DFT results

compound, symmetry, system, method, remark, result
ordered Ca2Mg0.5Cd0.5PAs, No. 8, (001) in-plane biaxial strain of +1%, PBEsol, -, directionally averaged hole effective mass (harmonic mean) 0.346 m_0; total energy per atom referenced to zero strain 1.445 meV atom⁻¹; mean in-plane stress (negative in compression) 1.018 GPa
fcc Ar, -, at a pressure of 3 GPa, HSE06+D3, doubtful, directionally averaged hole effective mass (harmonic mean) 1.759 m_0